DFT results

Hf2N2S (space group P-3m1), V substituting for Hf, 1 in 12
functional: DFT-HSE06
remark: doubtful: the run may have ended in a false, metastable or unconverged electronic or spin state
computed largest eigenvalue gap in the neighborhood of the Fermi level: 0.506 eV
computed ε(lowest unoccupied) − ε(highest occupied): 0.506 eV

ordered Ge₀.₅Si₀.₅O₂ (space group C222₁)
functional: HSE06@PBE
computed largest eigenvalue gap in the neighborhood of the Fermi level: 6.125 eV
computed ε(lowest unoccupied) − ε(highest occupied): 6.125 eV